BaMgTe<sub>2</sub> (Cmcm)
functional: GGA-PBEsol
hole eff. mass (directional harmonic avg.): 0.421 m₀

Hg<sub>3</sub>Zn<sub>5</sub>S<sub>8</sub> (P3m1)
functional: r²SCAN
hole eff. mass (directional harmonic avg.): 0.453 m₀

Mg<sub>4</sub>N<sub>2</sub>Se (Cmcm)
functional: r²SCAN
hole eff. mass (directional harmonic avg.): 0.567 m₀

LiHfIrSn (F-43m)
functional: r²SCAN
hole eff. mass (directional harmonic avg.): 0.621 m₀

Mg<sub>2</sub>Cd<sub>2</sub>SSe<sub>3</sub> (P3m1)
functional: LDA
hole eff. mass (directional harmonic avg.): 0.342 m₀

AlB<sub>4</sub>N<sub>5</sub> (I-4)
functional: TM
hole eff. mass (directional harmonic avg.): 0.591 m₀

Cd<sub>2</sub>Mg<sub>3</sub>ZnSe<sub>6</sub> (P1)
functional: GGA-PBEsol
hole eff. mass (directional harmonic avg.): 0.379 m₀
isotropic shear modulus μ (Hill approximation): 16.60 GPa
isotropic Young's modulus in the Voigt–Reuss–Hill (VRH) scheme: 44.94 GPa
Hill-averaged Poisson ratio: 0.354
longitudinal acoustic velocity (polycrystalline average): 4.066 km/s

HgPb2Br4 (C2/m)
functional: vdW-DF3-opt2
hole eff. mass (directional harmonic avg.): 0.342 m₀